DFT results

Calculations on Na6RhH8 [#225] with linear response in r2SCAN yield an electron-phonon coupling λ of 0.33. With linear response in r2SCAN, we obtain for YZr2N3 [P-3m1] (spin-orbit: if heavy) an electron-phonon coupling λ of 0.63. With linear response in r2SCAN, we obtain for MoRu3B8 [#25] (spin-orbit: if heavy) an electron-phonon coupling λ of 0.30. With linear response in PBEsol, we obtain for LiCu2Si [#225] an electron-phonon coupling λ of 0.27.